First-principles data

Calculations on substitutional Si on the N site (SiN) (site 7 of 8) in GaAlN2 in P3m1 (doped with 4.17% silicon) with HSE06 hybrid DFT (remark: doubtful) yield a total magnetic moment per cell of 1 μ_B.
Calculations on the (110) surface of β-cristobalite-type GeO2 in I-42d (5.4 Å film) with DFT (PBEsol) yield a valence band maximum below the vacuum level of 7.99 eV.
Calculations on a Pd2Cu(001) slab in I4/mmm (slab thickness = 11.0 Å) with HSE06 hybrid DFT (remark: doubtful) yield a D(E) averaged from about 0.2 eV below to about 0.2 eV above EF of 0.435 states/eV per atom.
Calculations on a Sc4S5Se(010) slab in C2/m (slab thickness = 5.5 Å) with N12-SX (remark: doubtful: it includes the strain energy of another functional's geometry) yield a surface energy per unit area of 0.83 J m-2.
Calculations on a TaIrCo(10-10) slab in P6_3/mmc (slab thickness = 14.6 Å) with vdW-DF-cx yield a D(E) averaged from about 0.2 eV below to about 0.2 eV above EF of 0.761 states/eV per atom.
With SOGGA, we obtain for Hf4TiC2N3 in Immm a D(E) averaged from about 0.4 eV below to about 0.4 eV above EF of 0.312 states/eV per atom.
Calculations on substitutional Sb on the S site (SbS) (site 1 of 3) in La3NiInS7 in P6_3 (1-in-14 replacement) with r2SCAN meta-GGA (remark: not the ground state) yield a lattice parameter along the a axis of 10.26 Å, a unit-cell parameter c of 6.488 Å, an average distance from the dopant atom to the nearest neighboring atom of 2.610 Å and a change in average atomic volume of 4.552 %.
Calculations on a PdNiSn2(10-10) slab in P-3m1 (slab thickness = 13.9 Å) with vdW-DF3-opt1 (remark: doubtful: it includes the strain energy of another functional's geometry) yield a surface energy per unit area of 1.21 J m-2.